TaVCN [P-6] / r2SCAN meta-GGA / volume per atom: 10.7 Å3/atom
MgZnSe₂ [#166], under uniaxial strain of -2% in the [0001] direction / PET-OMat-S (machine-learned potential) / lowest zone-center optical phonon frequency (negative if imaginary): 41.86 cm^-1
L10 NiFe, (001) in-plane biaxial strain of +0.75% / DFT (PBEsol) / ε_⊥ (normal to the (001) plane): -0.716 %
CaSe2 [I4/mmm], +3% uniaxial strain along [001] / PET-MAD-S 1.6+D3(BJ) (machine-learned potential) / volume per atom: 26.8 Å3/atom